{"compound": "rutile SnO2", "space_group": "P42/mnm", "method": "r2SCAN+rVV10", "smallest energy separation to the next band among states near the valence band maximum [eV]": 0.64, "smallest principal effective mass of holes [m₀]": 1.44, "largest principal effective mass of holes [m₀]": 1.90, "abs(E_v↑ − E_v↓) [eV]": 0.00, "splitting between the top two valence bands at the VBM [eV]": 0.77}
{"compound": "MoAs14O24", "space_group": "P1", "method": "a calculation of effective masses (r2SCAN on HSE06's structure, without spin-orbit coupling)", "smallest energy separation to the next band among states near the valence band maximum [eV]": 0.00, "smallest principal effective mass of holes [m₀]": 26.84, "abs(E_v↑ − E_v↓) [eV]": 0.00, "splitting between the top two valence bands at the VBM [eV]": 0.05}